When a two-dimensional (2D) nanosheet of AlBN2 is calculated with DFT-LDA, the electron affinity (EA) is 2.17 eV.
When a sheet of InGaSe2 [P-3m1] (2 layers) is calculated with PBE+D3(BJ), the electron affinity (EA) is 4.40 eV.
When HfZrO4(110) surface [I4_1/a] (7.1 Å film) is calculated with HSE06@PBE, the electron affinity (EA) is 1.42 eV.
We ran rev-vdW-DF2 on Cd3S2Se(11-20) surface [P3m1] (4.3 Å film) and found that its electron affinity (EA) is 4.16 eV.
We ran r2SCAN meta-GGA on K2PtF6(10-10) surface [P-3m1] (5.1 Å film) and found that its electron affinity (EA) is 3.17 eV.
When MgZnO2(010) surface [Pmc2_1] (22.4 Å film) is calculated with GGA-PBEsol, the electron affinity (EA) is 3.55 eV.
When a two-dimensional (2D) nanosheet of 1T-SnSe2 [P-3m1] (3 layers) is calculated with PBE+D3(BJ), the electron affinity (EA) is 5.24 eV. Measurements on SnSe2 (P-3m1) find an electron affinity of 5.18 eV (n-type).
We ran TPSS on β-TaNO(001) surface [P2_1/c] (5.2 Å film) and found that its electron affinity (EA) is 4.44 eV.
We ran GGA-PBE on rock-salt LiCl(001) surface [Fm-3m] (10.3 Å film) and found that its electron affinity (EA) is 1.26 eV.
We ran HSE06 hybrid DFT on TiGeO4(010) surface [Cmmm] (9.6 Å film) and found that its electron affinity (EA) is 6.25 eV.
When the (101) surface of ZnGa2S4 [I-42m] (13.9 Å film) is calculated with r2SCAN meta-GGA, the electron affinity (EA) is 4.11 eV.
When KSbS2(001) surface [C2/c] (11.9 Å film) is calculated with r²SCAN+rVV10, the electron affinity (EA) is 3.32 eV.